First-principles data

Compound; Symmetry; Case; Method; Remark; Result
LiInTe2 (lithium indium ditelluride); R3m; -; optB88-vdW; doubtful: it includes the strain energy of another functional's geometry; enthalpy of formation -0.6 eV atom⁻¹
BaSr2Ti3O9; P-3m1; -0.5% biaxial strain in the (0001) plane; r²SCAN; doubtful; directional harmonic mean hole mass ⟨1/mh*⟩⁻¹ 1.160 mₑ
Cd2SSe; R-3m; -; LDA; -; "density of states N(E) averaged over approximately EF ± 0.2 eV 0.251 states/eV per atom; average vF 3.522 10⁵ m/s; polycrystalline shear modulus in the Voigt-Reuss-Hill approximation 36.11 GPa; Young's modulus (Voigt–Reuss–Hill average) 94.28 GPa; C11 125.6 GPa; C12 56.37 GPa"
RbGa3C5; Amm2; -; PBEsol; -; "density ρ 2.905 g/cm^3; average nearest-neighbor distance 1.790 Å; cell parameter a 5.968 Å; cell parameter along the b axis 4.871 Å; cell parameter along the c axis 13.95 Å; average distance from the Ga site to its 3 nearest neighbors 2.313 Å"